Calculated properties

We ran r2SCAN+rVV10 on Ba2CBi (C2, no. 5) and found that its E_form is -0.8 eV/atom.
When the (0001) surface plane of Ta2Ge3Si (P3112, no. 151) is calculated with r2SCAN, the specific surface energy is 1.9 J/m^2.